| crystal | space group | system | method | remark | result |
|---|---|---|---|---|---|
| Sc2Co | #140 | (101) surface plane, 8.4 Å film | DFT-PBE | - | near-Fermi-level density of states (DOS, window half-width ≈ 0.2 eV) 1.209 states/eV per atom |
| Ga2AlAs3 | #156 | (11-20) surface plane, 10.1 Å film | DFT-HSE06 | - | calculated electronic band gap 1.4 eV |
| CdHgSSe | #160 | - | SCAN | doubtful: it includes the strain energy of another functional's geometry | formation energy -0.5 eV/atom |
| C15 MgZn2 | #227 | neutral interstitial H (H_i), 24-atom cell | DFT-r2SCAN | - | near-Fermi-level density of states (DOS, window half-width ≈ 0.4 eV) 0.238 states/eV per atom |